Formula & Symmetry & System & Method & Remark & Result \\
\hline
gas-phase ion-pair formation e⁻ + Nb(SiMe3)F4 → NbF4⁻ + SiMe3⁺ + e⁻ & - & - & r²SCAN-D4//ωB97X-D3(BJ) & not checked against measurements & thermochemical threshold at 0 K 6.97 eV \\
[TaO(C$_2$H$_4$NO$_2$)(OH)$_3$]⁻ + H$_2$O = [TaO(C$_2$H$_4$NO$_2$)(OH)$_4$]²⁻ + H⁺ (aqueous) & - & ligand, in any protonation state: glycinate & PBE0-D3(BJ)/SMD//B3LYP-D4 with no outer waters and a literature proton hydration energy & the same calculation in ωB97M-V/SMD missed its lab check; the method's mean absolute error on like measurements is 4.1 log units & −log K$_a$ at 25 °C 18.1 \\
reaction Al(hfac)(CH3)* → Al(hfac)* + CH3* on Al/Cu-terminated η2-CuAl(001) (axes b < c < a) & - & hfac: hexafluoroacetylacetonate & r²SCAN+rVV10//rev-vdW-DF2 & this method puts whole depositions too far uphill & reaction energy with each species adsorbed separately 0.86 eV \\
bare Ir(111) & - & band of the skeletal bend at CH bonded to two C and Ir (mixed with the rock of CH3 bonded to Pt; skeletal bend at Pt bonded to four C and three Ir; the higher in wavenumber of 2 such; one mode per cell) at the reacting site after the step Pt(MeCp)Me3 → Pt(MeCp)Me2* + Me*, 1.0 nm² cell & rev-vdW-DF2 & not checked against measurements; other bonds also changed, which the equation doesn't show; the product may have lower forms & infrared band strength per cell for out-of-plane polarisation 1.3 km/mol \\
CCC* → C2* + C* on aluminum/copper-terminated θ-CuAl$_2$(101) & - & - & r²SCAN+rVV10//rev-vdW-DF2 & not checked against measurements; the surface itself rearranges & reaction energy with each species adsorbed separately 0.51 eV \\
a-InGaZnO$_4$ (low density, 5.53 g/cc) & - & Ga atom (bonded to 4 O; 3.80 Å from the defect) at interstitial H (charge +1; as a hydroxyl; nearest metals In at 2.5 Å, In at 2.6 Å, Ga at 2.9 Å, In at 3.2 Å and In at 3.5 Å) & HSE06 on r²SCAN geometries & such values missed their lab check; a learned potential made the glass; the sign means little, as η is near 1 & C_Q(⁷¹Ga) -9.4 MHz \\
Ta5N6 & P63/mcm & Ti migration by the interstitial mechanism & r2SCAN & - & Bader charge of Ti in the lowest-energy configuration 1.74 e; μ(Ti) in the lowest-energy state 0 Bohr magnetons; relaxation volume Ω$_{rel}$ of the lowest-energy state 4.5 Å³; shortest Ti–N interatomic distance in the most stable configuration 2.14 Å \\
zinc-blende gallium arsenide & - & silicon replacing gallium neighboring a missing gallium atom, charge 0, spin 1, about C1 symmetry, nucleus: As with 3 Ga at 2.44 to 2.46 Å, 3.91 Å from the atom with the most spin & DD-PBE0 on HSE06 geometries & the ground state is unsure; the isotropic part lacks core polarization & ⁷⁵As isotropic hfcc 139 MHz; ⁷⁵As anisotropic hyperfine constant b (A∥ = a + 2b) 65.5 MHz \\
hexagonal gallium nitride & - & cadmium replacing gallium neighboring phosphorus replacing nitrogen, charge 0, spin 1/2, about Cs symmetry, nucleus: N with 4 Ga at 1.94 to 1.96 Å, 3.17 Å from the atom with the most spin, mean of 2 alike & DD-PBE0 on HSE06 geometries & - & ¹⁴N isotropic hyperfine coupling constant 5.93 MHz; nitrogen-14 anisotropic hyperfine parameter (A∥ − a)/2 2.54 MHz; quadrupolar coupling constant C$_Q$ for nitrogen-14 0.40 MHz; Voronoi spin population of the atom 0.049 electrons \\
polar Pca2₁ phase of ZrO$_2$ with 6.25 cat.% Nd and compensating vacancies on 1.56% of O sites & - & (001) film, 0% biaxial strain, Zr$_{30}$Nd$_2$O$_{63}$ SQS cell, single domain, axis 1 = long axis, axis 3 ∥ P (fluorite reference) & r²SCAN+rVV10 & not checked against measurements & e$_{33}$ -1.72 C/m²; e$_{31}$ -1.53 C/m²; e$_{32}$ -1.91 C/m²; e$_{15}$ -0.24 C/m²; e$_{24}$ 0.70 C/m² \\
orthorhombic Pd$_3$Be & Cmcm, no. 63 & - & r2SCAN & not checked against measurements & G/A (ballistic) across (111) 0.686 ×10¹⁵ S/m²; orientation-averaged ballistic conductance per unit area 0.628 ×10¹⁵ S/m² \\
wurtzite aluminum nitride & - & phosphorus replacing aluminum, net spin moment: 1 μB for charge +1, 0 μB for charge 0, metastable defect configuration for charge +1 & r2SCAN & one charge is never the lowest (negative U); such barriers missed their lab check, and real ones can be far lower & classical electron-capture energy barrier from the crossing of the configuration-coordinate curves, initial charge +1 0.06 eV; nonradiative electron capture barrier in the Marcus approximation, charge state +1 before capture 0.08 eV; hole capture barrier E$_b$ (classical, CCD, initial charge state q = 0) 0.78 eV; Marcus barrier for valence-band hole capture by the 0 charge state 0.22 eV \\